Computed values

crystal	system	method	remark	result
W(110) + 8.0 F nm⁻² (terrace)	etch step *WOF2 + *F → WOF3(g) (the W is an adatom, and takes F from the terrace), 1.13 nm² cell	r2SCAN+rVV10	the saddle may be that of another motion	tungsten-fluorine distance in the transition-state geometry, for the bond that forms 3.17 Å; W–F distance at the saddle point, shorter of two bonds broken by the reaction 1.98 Å; W-F distance at the transition state, a bond that the reaction breaks, longer of two 2.75 Å; lower bound on ν‡, the imaginary frequency at the saddle point 152 cm-1
Ru(0001) surface covered by disordered RuO2 with 3.8 OH/nm² (Ru native-oxide model)	reaction WF6 → WF5* + F* (with further changes of bonds), 1.57 nm² cell	r2SCAN+rVV10	one patch of a glass that a learned potential made	dTS(W–F) of the bond cleaved in the reaction 2.83 Å; lower bound on the magnitude of the imaginary vibrational frequency at the transition state 51 cm-1; ΔZPE‡ relative to the separated reactants 0.01 eV